First-principles data

Task: estimate the WC result for MgSnC2N4 (R-3m).
Answer: mean electron effective mass 0.57 electron masses

Task: estimate the HISS result for Co2Ta (Fd-3m).
Answer: calculated band gap 0.0 eV

Task: estimate the DFT (LDA) result for Mg3CdF8 (Cmmm) (+1.5% biaxial strain in the (100) plane).
Answer: calculated band gap 4.5 eV

Task: estimate the SCAN+rVV10 result for Cs5AuO2Te (P4/mmm) (remark: doubtful: it includes the strain energy of another functional's geometry).
Answer: formation energy -1.2 eV per atom

Task: estimate the DFT (r2SCAN) result for hexagonal dichromium nitride (under 4 GPa).
Answer: lattice constant a 4.743 Å, lattice constant c 4.366 Å, density 6.911 g/cm³, mean distance to the nearest neighbour 1.907 Å, shortest distance from N to its first shell of neighbours 1.900 Å and longest distance from N to its first shell of neighbours 1.929 Å
Experiment gives Cr2N (hexagonal, P-31m) at ambient pressure a = 4.806, c = 4.479 Å and a density of 6.51 g/cm³ (theoretical).

Q: What does HSE06+D3(BJ) give for 4Hc-tantalum diselenide (P63mc) ((0001)-plane biaxial strain: +1%)?
A: The density of states within about 0.4 eV of the Fermi level is 0.521 states/eV per atom.

Q: What does DFT (r2SCAN) give for Cu2NiTi (P4/nmm)?
A: The bulk modulus is 167 GPa.

Q: What does DFT (r2SCAN) give for PdHfSb (P-62m) ((0001)-plane biaxial strain: -0.5%)?
A: The volume is 19 Å³ per atom.